Computed values

Calculations on an O atom (bonded to 1 In, 1 Ga and 1 Zn; 3.40 Å from the defect) at an O vacancy (charge +2; the missing O was bonded to 1 In and 2 Ga; nearest metals In at 2.5 Å, Ga at 2.6 Å, Ga at 2.8 Å, Zn at 3.3 Å and Zn at 3.3 Å) in InGaZnO4 (amorphous, low density, 4.75 g/cm³) with HSE06 on r2SCAN geometries (remark: such values missed their lab check; a learned potential made the glass) yield a ¹⁷O quadrupole coupling constant (C_Q) of 6.31 MHz.